DFT results

Within DFT (PBEsol), the (010) facet of Ba2LaTaO6 (C2/m) (6.0 Å thin film) is found to have a mean nearest-neighbour (NN) spacing of 2.127 Å, a vertical distance between the film's topmost and bottommost nuclei of 4.824 Å and a shortest interatomic contact of 1.856 Å.
The (11-20) facet of NbSiC2 (P3m1) (4.8 Å thin film) was studied in DFT (PBE), where its mean nearest-neighbour (NN) spacing equals 1.892 Å, its vertical distance between the film's topmost and bottommost nuclei equals 3.346 Å and its shortest interatomic contact equals 1.814 Å.
Within DFT (PBE), the (11-20) facet of Nb2MoCN2 (P-6m2) (8.9 Å thin film) is found to have a mean nearest-neighbour (NN) spacing of 2.126 Å, a vertical distance between the film's topmost and bottommost nuclei of 7.327 Å and a shortest interatomic contact of 1.999 Å.
Within r2SCAN+D3(BJ), a sheet of α-SnO (P4/nmm) (4 layers) is found to have a mean nearest-neighbour (NN) spacing of 2.222 Å, a separation of the outermost nuclei along the surface normal of 16.84 Å and an average layer-to-layer distance of 4.835 Å.
Within DFT (PBEsol), the (010) facet of Sr2HfZrN4 (C2/m) (5.0 Å thin film) is found to have a mean nearest-neighbour (NN) spacing of 2.246 Å, a vertical distance between the film's topmost and bottommost nuclei of 3.814 Å and a shortest interatomic contact of 2.074 Å.
Within DFT (PBEsol), the (110) surface of IrSn2 (Fm-3m) (4.5 Å film) is found to have a mean nearest-neighbour (NN) spacing of 2.666 Å, a vertical distance between the film's topmost and bottommost nuclei of 2.267 Å and a shortest interatomic contact of 2.666 Å.
Within r2SCAN meta-GGA, the (110) facet of CsTlClI (P4mm) (3.4 Å thin film) is found to have a mean nearest-neighbour (NN) spacing of 3.152 Å, a vertical distance between the film's topmost and bottommost nuclei of 0.000 Å and a shortest interatomic contact of 2.773 Å.
The (11-20) facet of In2AsSb (P3m1) (4.4 Å thin film) was studied in DFT (PBEsol), where its mean nearest-neighbour (NN) spacing equals 2.638 Å, its vertical distance between the film's topmost and bottommost nuclei equals 3.091 Å and its shortest interatomic contact equals 2.589 Å.
Within PBE+D3(BJ), a sheet of β-ZrNCl (3 ML) is found to have a mean nearest-neighbour (NN) spacing of 2.336 Å, a separation of the outermost nuclei along the surface normal of 24.60 Å and an average layer-to-layer distance of 9.185 Å.
Within DFT (PBE), the (100) surface of KMgSb (P4/nmm) (9.7 Å film) is found to have a mean nearest-neighbour (NN) spacing of 3.078 Å, a vertical distance between the film's topmost and bottommost nuclei of 7.401 Å and a shortest interatomic contact of 2.784 Å.
Within DFT (PBE), the (100) facet of IrCoGeSi (P2_1) (4.7 Å thin film) is found to have a mean nearest-neighbour (NN) spacing of 2.393 Å, a vertical distance between the film's topmost and bottommost nuclei of 3.144 Å and a shortest interatomic contact of 2.368 Å.
The (11-20) facet of GaAlAsSb (P3m1) (4.1 Å thin film) was studied in DFT-LDA, where its mean nearest-neighbour (NN) spacing equals 2.433 Å, its vertical distance between the film's topmost and bottommost nuclei equals 2.815 Å and its shortest interatomic contact equals 2.387 Å.
Within DFT (PBE), the (110) facet of ZrGeTe4 (Cmc2_1) (7.7 Å thin film) is found to have a mean nearest-neighbour (NN) spacing of 2.742 Å, a vertical distance between the film's topmost and bottommost nuclei of 7.542 Å and a shortest interatomic contact of 2.586 Å.
Within DFT (PBE), a sheet of HfZrV2S8 is found to have a mean nearest-neighbour (NN) spacing of 2.418 Å, a separation of the outermost nuclei along the surface normal of 2.945 Å, a unit cell dimension a of 5.999 Å, a length of lattice vector b of 6.968 Å, an average distance from Hf to its 6 nearest neighbors of 2.532 Å and an average distance from Zr to its 6 nearest neighbors of 2.546 Å.
Within r2SCAN meta-GGA, the (010) facet of InGaAlAs3 (Imm2) (6.2 Å thin film) is found to have a mean nearest-neighbour (NN) spacing of 2.490 Å, a vertical distance between the film's topmost and bottommost nuclei of 4.710 Å and a shortest interatomic contact of 2.442 Å.
The (010) facet of Ta2WMoSi8 (Cmm2) (12.0 Å thin film) was studied in DFT (PBE), where its mean nearest-neighbour (NN) spacing equals 2.563 Å, its vertical distance between the film's topmost and bottommost nuclei equals 10.46 Å and its shortest interatomic contact equals 2.512 Å.
Within DFT (PBE), the (10-11) facet of LaGa2 (P6/mmm) (5.7 Å thin film) is found to have a mean nearest-neighbour (NN) spacing of 2.804 Å, a vertical distance between the film's topmost and bottommost nuclei of 3.376 Å and a shortest interatomic contact of 2.641 Å.
The (110) surface of half-Heusler ScPdSb (F-43m) (11.1 Å film) was studied in DFT (PBEsol), where its mean nearest-neighbour (NN) spacing equals 2.662 Å, its vertical distance between the film's topmost and bottommost nuclei equals 9.173 Å and its shortest interatomic contact equals 2.564 Å.
The (11-20) facet of Al2CS (P3m1) (6.9 Å thin film) was studied in DFT (PBE), where its mean nearest-neighbour (NN) spacing equals 2.001 Å, its vertical distance between the film's topmost and bottommost nuclei equals 5.640 Å and its shortest interatomic contact equals 1.844 Å.
The (10-10) facet of wurtzite InP (P6_3mc) (10.8 Å thin film) was studied in r2SCAN meta-GGA, where its mean nearest-neighbour (NN) spacing equals 2.513 Å, its vertical distance between the film's topmost and bottommost nuclei equals 8.938 Å and its shortest interatomic contact equals 2.449 Å.
The (100) facet of BaSrZr2O6 (I-42m) (11.6 Å thin film) was studied in DFT (PBEsol), where its mean nearest-neighbour (NN) spacing equals 2.137 Å, its vertical distance between the film's topmost and bottommost nuclei equals 10.68 Å and its shortest interatomic contact equals 1.922 Å.
The (110) surface of Ni2InSn (Fm-3m) (9.0 Å film) was studied in DFT (PBE), where its mean nearest-neighbour (NN) spacing equals 2.674 Å, its vertical distance between the film's topmost and bottommost nuclei equals 7.239 Å and its shortest interatomic contact equals 2.586 Å.
Within DFT-LDA, the (10-10) facet of wurtzite CdO (P6_3mc) (15.5 Å thin film) is found to have a mean nearest-neighbour (NN) spacing of 2.120 Å, a vertical distance between the film's topmost and bottommost nuclei of 13.47 Å and a shortest interatomic contact of 2.057 Å.
Within DFT (PBE), the (110) facet of CsCl-type FeRh (17.0 Å thin film) is found to have a mean nearest-neighbour (NN) spacing of 2.578 Å, a vertical distance between the film's topmost and bottommost nuclei of 14.98 Å and a shortest interatomic contact of 2.508 Å.
The (11-20) facet of AuCuI2 (P3m1) (4.4 Å thin film) was studied in DFT (PBE), where its mean nearest-neighbour (NN) spacing equals 2.569 Å, its vertical distance between the film's topmost and bottommost nuclei equals 2.744 Å and its shortest interatomic contact equals 2.531 Å.
Within DFT-LDA, the (11-20) facet of WMo2C3 (P-6m2) (8.6 Å thin film) is found to have a mean nearest-neighbour (NN) spacing of 2.105 Å, a vertical distance between the film's topmost and bottommost nuclei of 7.021 Å and a shortest interatomic contact of 2.012 Å.
The (010) facet of Sn3SiGe2C6 (Cm) (5.1 Å thin film) was studied in DFT (PBE), where its mean nearest-neighbour (NN) spacing equals 1.888 Å, its vertical distance between the film's topmost and bottommost nuclei equals 3.779 Å and its shortest interatomic contact equals 1.531 Å.
Within PBE+D3(BJ), a sheet of 4Hc-TaSe2 (P6_3mc) (1 layer thick) is found to have a mean nearest-neighbour (NN) spacing of 2.602 Å, a separation of the outermost nuclei along the surface normal of 3.364 Å and a unit cell dimension a of 3.438 Å.
The (11-20) surface of ZrTi2NbN4 (R3m) (4.6 Å film) was studied in DFT (PBEsol), where its mean nearest-neighbour (NN) spacing equals 2.077 Å, its vertical distance between the film's topmost and bottommost nuclei equals 3.081 Å and its shortest interatomic contact equals 1.992 Å.
The (10-10) facet of wurtzite CdTe (15.8 Å thin film) was studied in DFT (PBEsol), where its mean nearest-neighbour (NN) spacing equals 2.782 Å, its vertical distance between the film's topmost and bottommost nuclei equals 13.78 Å and its shortest interatomic contact equals 2.706 Å.
Within DFT (PBEsol), the (010) facet of Sc2GaN3 (Immm) (8.9 Å thin film) is found to have a mean nearest-neighbour (NN) spacing of 2.150 Å, a vertical distance between the film's topmost and bottommost nuclei of 6.735 Å and a shortest interatomic contact of 2.121 Å.
The (110) facet of NiAg3 (P4/mmm) (4.0 Å thin film) was studied in DFT (PBEsol), where its mean nearest-neighbour (NN) spacing equals 2.574 Å, its vertical distance between the film's topmost and bottommost nuclei equals 2.119 Å and its shortest interatomic contact equals 2.452 Å.